At the HSE06 (partly with r2SCAN force constants) + T-matrix and Boltzmann transport level, a Nb atom occupying a Si lattice site (NbSi) in 4H-SiC (space group P63mc, hexagonal) (4H polytype, quasi-cubic (k) Si site, charge -1, 2 unpaired electrons, no free-carrier scattering, 1e20 defects/cm³, averaged over directions) (remark: the same calculation in r2SCAN missed its lab check on dopants that give free carriers; the defect's scattering is probably a little low; leaves out scattering by the defect's spin or reorientation; rough, as its electronic state depends on the k-points) shows a lattice contribution to thermal conductivity at 300 K including boundary scattering with Lb = 20 nm of 25.5 W/(m K), a lattice contribution to thermal conductivity at 300 K including boundary scattering with Lb = 100 nm of 52.9 W/(m K) and a lattice contribution to thermal conductivity at 300 K including boundary scattering with Lb = 1000 nm of 84.7 W/(m K).
According to HSE06 (partly with r2SCAN force constants) + T-matrix and Boltzmann transport, an Au atom occupying an In lattice site (AuIn) in bixbyite In2O3 (S6-symmetric In site, neutral, 1e20 defects/cm³) (remark: the same calculation in r2SCAN missed its lab check) has a lattice contribution to thermal conductivity at 300 K including boundary scattering with Lb = 20 nm of 3.51 W/(m K), a lattice contribution to thermal conductivity at 300 K including boundary scattering with Lb = 100 nm of 5.62 W/(m K) and a lattice contribution to thermal conductivity at 300 K including boundary scattering with Lb = 1000 nm of 9.17 W/(m K).
At the PBEsol (partly with r2SCAN force constants) + T-matrix and Boltzmann transport level, a P atom occupying a Zn lattice site (PZn) in zinc-blende ZnTe (charge +1, no free-carrier scattering, 1e20 defects/cm³) (remark: the same calculation in r2SCAN missed its lab check on dopants that give free carriers; from a small supercell, whose images affect the defect strongly) shows a κL (300 K, defect mass perturbation only) of 20.8 W/(m K).
At the HSE06 (partly with r2SCAN force constants) + T-matrix and Boltzmann transport level, a B atom occupying a Ga lattice site (BGa) in corundum-type Ga2O3 (charge +4, B relaxed off the site, no free-carrier scattering, 1e20 defects/cm³, averaged over directions) (remark: the same calculation in r2SCAN missed its lab check on dopants that give free carriers; the defect's scattering is probably a little low; rough, as an atom is too loosely held to be harmonic) shows a lattice contribution to thermal conductivity at 300 K including boundary scattering with Lb = 20 nm of 4.52 W/(m K), a lattice contribution to thermal conductivity at 300 K including boundary scattering with Lb = 100 nm of 5.90 W/(m K) and a lattice contribution to thermal conductivity at 300 K including boundary scattering with Lb = 1000 nm of 7.22 W/(m K).
According to r2SCAN + T-matrix and Boltzmann transport, a Ge atom occupying an As lattice site (GeAs) in zinc-blende AlAs (space group F-43m, cubic) (charge +1, 2 unpaired electrons, no free-carrier scattering, 1e20 defects/cm³) (remark: this method missed its lab check on dopants that give free carriers; the defect's scattering is probably a little low; leaves out scattering by the defect's spin or reorientation; rough, as its electronic state depends on the k-points; sensitive to a small gap between the defect's levels) has a lattice thermal conductivity κL at 300 K including only the force-constant perturbation of the defect of 34.0 W/(m K).
At the PBEsol (partly with r2SCAN force constants) + T-matrix and Boltzmann transport level, a Pt atom occupying a Ga lattice site (PtGa) in zinc-blende GaAs (space group F-43m, cubic) (charge +1, no free-carrier scattering, 1e20 defects/cm³) (remark: the same calculation in r2SCAN missed its lab check on dopants that give free carriers; the defect's scattering is probably a little low; rough, as its electronic state depends on the k-points; the force constants are rough; sensitive to a small gap between the defect's levels) shows a lattice thermal conductivity κL at 300 K including only the force-constant perturbation of the defect of 14.6 W/(m K).
According to r2SCAN + T-matrix and Boltzmann transport, a Fe atom occupying a Si lattice site (FeSi) in zinc-blende GeSi (ordered model, charge -2, 4 unpaired electrons, no free-carrier scattering, 1e20 defects/cm³) (remark: this method missed its lab check on dopants that give free carriers; leaves out scattering by the defect's spin or reorientation; the real, disordered material conducts heat much less well) has a κL (300 K, defect mass perturbation only) of 108 W/(m K) and a lattice thermal conductivity κL at 300 K including only the force-constant perturbation of the defect of 50.8 W/(m K).
At the HSE06 (partly with r2SCAN force constants) + T-matrix and Boltzmann transport level, a Hf atom occupying a Si lattice site (HfSi) in beta-Si3N4 (charge -2, no free-carrier scattering, 1e20 defects/cm³, averaged over directions) (remark: the same calculation in r2SCAN missed its lab check on dopants that give free carriers; the defect's scattering is probably a little low; this method makes the pure crystal's conductivity far too high) shows a lattice contribution to thermal conductivity at 300 K including boundary scattering with Lb = 20 nm of 14.3 W/(m K), a lattice contribution to thermal conductivity at 300 K including boundary scattering with Lb = 100 nm of 22.2 W/(m K) and a lattice contribution to thermal conductivity at 300 K including boundary scattering with Lb = 1000 nm of 30.4 W/(m K).
At the PBEsol (partly with r2SCAN force constants) + T-matrix and Boltzmann transport level, a Si atom occupying a Zn lattice site (SiZn) in zinc-blende ZnSe (charge +2, no free-carrier scattering, 1e20 defects/cm³) (remark: the same calculation in r2SCAN missed its lab check on dopants that give free carriers) shows a κL (300 K, defect mass perturbation only) of 17.2 W/(m K).
At the r2SCAN + T-matrix and Boltzmann transport level, a Cr atom occupying an Al lattice site (CrAl) in wurtzite AlN (charge -1, 4 unpaired electrons, no free-carrier scattering, 1e20 defects/cm³, averaged over directions) (remark: this method missed its lab check on dopants that give free carriers; the defect's scattering is probably a little low; leaves out scattering by the defect's spin or reorientation) shows a lattice contribution to thermal conductivity at 300 K including boundary scattering with Lb = 20 nm of 28.8 W/(m K), a lattice contribution to thermal conductivity at 300 K including boundary scattering with Lb = 100 nm of 58.9 W/(m K) and a lattice contribution to thermal conductivity at 300 K including boundary scattering with Lb = 1000 nm of 90.3 W/(m K).
At the HSE06 (partly with r2SCAN force constants) + T-matrix and Boltzmann transport level, interstitial Cl in cubic BAs (space group F-43m) (charge +1, no free-carrier scattering, 1e20 defects/cm³) (remark: the same calculation in r2SCAN missed its lab check on dopants that give free carriers; from a small supercell, whose images affect the defect strongly; rough, as an atom is too loosely held to be harmonic) shows a phonon thermal conductivity at 300 K including only the defect's force-constant perturbation and not its mass of 148 W/(m K).
At the PBEsol (partly with r2SCAN force constants) + T-matrix and Boltzmann transport level, a Ni atom occupying a Ga lattice site (NiGa) in α-GaN (charge -1, 2 unpaired electrons, no free-carrier scattering, 1e20 defects/cm³) (remark: the same calculation in r2SCAN missed its lab check on dopants that give free carriers; the defect's scattering is probably a little low; leaves out scattering by the defect's spin or reorientation; from a small supercell, whose images affect the defect strongly; sensitive to a small gap between the defect's levels) shows a κ_lat perpendicular to c at 300 K of 105 W/(m K) and a lattice contribution to the thermal conductivity in the c direction at 300 K of 114 W/(m K).
According to PBEsol (partly with r2SCAN force constants) + T-matrix and Boltzmann transport, substitutional Mn (MnGe) in diamond-cubic Ge (space group Fd-3m, cubic) (neutral, 3 unpaired electrons) (remark: the same calculation in r2SCAN missed its lab check; leaves out scattering by the defect's spin or reorientation; from a small supercell, whose images affect the defect strongly; the host's gap nearly or wholly closes in this functional) has a κL at 300 K with 1 × 10¹⁷ defects/cm³ of 49.7 W/(m K), a phononic thermal conductivity at 300 K with 1 × 10¹⁸ defects per cubic centimeter of 48.2 W/(m K), a phonon contribution to the thermal conductivity at 300 K with 1 × 10¹⁹ defects per cm³ of 40.4 W/(m K), a lattice thermal conductivity at 300 K for a defect concentration of 1 × 10²⁰ cm⁻³ of 23.5 W/(m K) and a lattice thermal conductivity κL (300 K, 1e21 defects/cm³) of 9.23 W/(m K).
According to r2SCAN + T-matrix and Boltzmann transport, a S atom occupying a Sb lattice site (SSb) in zinc-blende AlSb (charge +1, no free-carrier scattering, 1e20 defects/cm³) (remark: this method missed its lab check on dopants that give free carriers) has a κL (300 K, defect mass perturbation only) of 34.0 W/(m K).
According to r2SCAN + T-matrix and Boltzmann transport, an Ag atom occupying an In lattice site (AgIn) in ZnInGaO4 (space group R3m, rhombohedral) (ordered model, neutral, 2 unpaired electrons, 1e20 defects/cm³) (remark: this method missed its lab check; leaves out scattering by the defect's spin or reorientation; the change in the bonds probably reaches beyond the atoms calculated; the real, disordered material conducts heat much less well) has a κ_lat perpendicular to c at 300 K of 25.9 W/(m K) and a lattice contribution to the thermal conductivity in the c direction at 300 K of 16.6 W/(m K).
At the HSE06 (partly with r2SCAN force constants) + T-matrix and Boltzmann transport level, a Cr atom occupying a Hf lattice site (CrHf) in m-HfO2 (charge -1, 3 unpaired electrons, no free-carrier scattering, 1e20 defects/cm³, axes a < b < c) (remark: the same calculation in r2SCAN missed its lab check on dopants that give free carriers; the defect's scattering is probably a little low; leaves out scattering by the defect's spin or reorientation; the host's anharmonic force constants fit less well than usual) shows an a-axis phonon thermal conductivity at 300 K of 12.2 W/(m K), a κL along b at 300 K of 13.0 W/(m K) and a phonon thermal conductivity normal to the (001) plane at 300 K of 10.4 W/(m K).
At the HSE06 (partly with r2SCAN force constants) + T-matrix and Boltzmann transport level, the oxygen monovacancy (V_O) in monoclinic ZrO2 (space group P21/c, monoclinic) (fourfold O site, charge +2, no free-carrier scattering, 1e20 defects/cm³, axes a < b < c) (remark: the same calculation in r2SCAN missed its lab check on dopants that give free carriers; the defect's scattering is probably a little low; the host's anharmonic force constants fit less well than usual; a lower structure may have been missed; this charge state may not be the stable one) shows a κL along b at 300 K of 9.50 W/(m K).
At the PBEsol (partly with r2SCAN force constants) + T-matrix and Boltzmann transport level, a Ga atom occupying a Be lattice site (GaBe) in bromellite (BeO) (charge -1, no free-carrier scattering, 1e20 defects/cm³) (remark: the same calculation in r2SCAN missed its lab check on dopants that give free carriers; the defect's scattering is probably a little low) shows a κ_lat perpendicular to c at 300 K of 112 W/(m K) and a lattice contribution to the thermal conductivity in the c direction at 300 K of 123 W/(m K).
According to HSE06 (partly with r2SCAN force constants) + T-matrix and Boltzmann transport, H in an interstitial position (H_i) in rutile GeO2 (space group P42/mnm, tetragonal) (charge +1, no free-carrier scattering, averaged over directions) (remark: the same calculation in r2SCAN missed its lab check on dopants that give free carriers; the defect's scattering is probably a little low) has a κL at 300 K with 1 × 10¹⁷ defects/cm³ of 52.5 W/(m K), a phononic thermal conductivity at 300 K with 1 × 10¹⁸ defects per cubic centimeter of 52.4 W/(m K), a phonon contribution to the thermal conductivity at 300 K with 1 × 10¹⁹ defects per cm³ of 52.0 W/(m K), a lattice thermal conductivity at 300 K for a defect concentration of 1 × 10²⁰ cm⁻³ of 48.4 W/(m K) and a lattice thermal conductivity κL (300 K, 1e21 defects/cm³) of 33.0 W/(m K).
According to HSE06 (partly with r2SCAN force constants) + T-matrix and Boltzmann transport, interstitial Fe in wurtzite InN (space group P63mc) (charge +2, 4 unpaired electrons, no free-carrier scattering, averaged over directions) (remark: the same calculation in r2SCAN missed its lab check on dopants that give free carriers; the defect's scattering is probably a little low; leaves out scattering by the defect's spin or reorientation) has a κL at 300 K with 1 × 10¹⁷ defects/cm³ of 132 W/(m K), a phononic thermal conductivity at 300 K with 1 × 10¹⁸ defects per cubic centimeter of 128 W/(m K), a phonon contribution to the thermal conductivity at 300 K with 1 × 10¹⁹ defects per cm³ of 104 W/(m K), a lattice thermal conductivity at 300 K for a defect concentration of 1 × 10²⁰ cm⁻³ of 55.6 W/(m K) and a lattice thermal conductivity κL (300 K, 1e21 defects/cm³) of 22.7 W/(m K).
At the PBEsol (partly with r2SCAN force constants) + T-matrix and Boltzmann transport level, Ar in an interstitial position (Ar_i) in diamond (C) (neutral) (remark: the same calculation in r2SCAN missed its lab check; from a small supercell, whose images affect the defect strongly) shows a κL at 300 K with 1 × 10¹⁷ defects/cm³ of 2300 W/(m K), a phononic thermal conductivity at 300 K with 1 × 10¹⁸ defects per cubic centimeter of 2150 W/(m K), a phonon contribution to the thermal conductivity at 300 K with 1 × 10¹⁹ defects per cm³ of 1490 W/(m K) and a lattice thermal conductivity at 300 K for a defect concentration of 1 × 10²⁰ cm⁻³ of 598 W/(m K).
According to r2SCAN + T-matrix and Boltzmann transport, Sc on Al's site in alpha-Al2O3 (space group R-3c) (charge -1, 1 unpaired electron, no free-carrier scattering, averaged over directions) (remark: this method missed its lab check on dopants that give free carriers; the defect's scattering is probably a little low; leaves out scattering by the defect's spin or reorientation) has a κL at 300 K with 1 × 10¹⁷ defects/cm³ of 39.5 W/(m K), a phononic thermal conductivity at 300 K with 1 × 10¹⁸ defects per cubic centimeter of 39.4 W/(m K), a phonon contribution to the thermal conductivity at 300 K with 1 × 10¹⁹ defects per cm³ of 38.6 W/(m K), a lattice thermal conductivity at 300 K for a defect concentration of 1 × 10²⁰ cm⁻³ of 33.4 W/(m K) and a lattice thermal conductivity κL (300 K, 1e21 defects/cm³) of 20.8 W/(m K).
According to HSE06 (partly with r2SCAN force constants) + T-matrix and Boltzmann transport, an Al atom occupying a Sn lattice site (AlSn) in rutile SnO2 (neutral, 1 unpaired electron, 1e20 defects/cm³, averaged over directions) (remark: the same calculation in r2SCAN missed its lab check; leaves out scattering by the defect's spin or reorientation) has a κL (300 K, defect mass perturbation only) of 41.4 W/(m K) and a lattice thermal conductivity κL at 300 K including only the force-constant perturbation of the defect of 32.3 W/(m K).